Computed values

DFT (PBEsol) gives ordered Ga0.2Al0.8P0.8As0.2 (Imm2, orthorhombic) (remark: doubtful) a mean electronic dielectric constant ε_∞ of 9.040 and a zero-frequency electronic refractive index (directional average) of 3.007.
DFT (PBEsol) predicts that CsRb2Ag3As2 (R-3m, rhombohedral) (remark: doubtful) has a mean electronic dielectric constant ε_∞ of 7.809 and a zero-frequency electronic refractive index (directional average) of 2.795.
DFT (PBEsol) gives Cs4Cu3AgO4 (Fmm2, orthorhombic) (remark: doubtful) a mean electronic dielectric constant ε_∞ of 4.144 and a zero-frequency electronic refractive index (directional average) of 2.036.
DFT (PBEsol) predicts that La7LuSi8O28 (P1, triclinic) has a mean electronic dielectric constant ε_∞ of 3.625 and a zero-frequency electronic refractive index (directional average) of 1.904.
DFT (PBEsol) predicts that Cs2Rb2AgAuP2 (C2, monoclinic) (remark: doubtful) has a mean electronic dielectric constant ε_∞ of 7.058 and a zero-frequency electronic refractive index (directional average) of 2.657.
DFT (PBEsol) gives ordered CsMg0.5Cd0.5Sb0.25As0.75 (Fmm2, orthorhombic) (remark: doubtful) a mean electronic dielectric constant ε_∞ of 9.335 and a zero-frequency electronic refractive index (directional average) of 3.055.
DFT (PBEsol) gives Be2HgZnSeTe3 (Pmm2) (remark: doubtful) a mean electronic dielectric constant ε_∞ of 9.302 and a zero-frequency electronic refractive index (directional average) of 3.050.
DFT (PBEsol) gives Y2VAsO8 (I-4m2) a mean electronic dielectric constant ε_∞ of 3.970, a zero-frequency electronic refractive index (directional average) of 1.993 and a linear birefringence (e-ray index minus o-ray index) of 0.182.